transition-state theory on r²SCAN+rVV10 (no better than guessing on published processes) gives the initial uptake of MoF6 with no inhibitor on adsorbate-free Mo(110) paired with AlN(0001) bearing one NH2 or NH3 on each surface Al atom in a 3:1 ratio (precursor supplied at 10 Pa) (remark: this method missed its lab check on sticking probabilities; first steps on ideal surfaces, not a film's selectivity; this approach missed its lab check on selectivity; uptake on AlN may be too low; uptake on Mo(110) may be too high) a log10 of the uptake rate on Mo(110) over that on AlN (250 °C) of 4.5, a log10 of the uptake rate on Mo(110) over that on AlN (400 °C) of 4.5 and a log10 of the uptake rate on Mo(110) over that on AlN (550 °C) of 4.5.